Q: What does DFT-HSE06 give for AlPt2MgCa [I-4m2]?
A: The volume per atom is 19.6 Å³/atom.

Task: estimate the PET-OMat-S (machine-learned potential) result for RbNa2PS4 [I-42m].
Answer: lowest q = 0 optical phonon frequency ν_opt (minus sign if imaginary) 57.27 cm^-1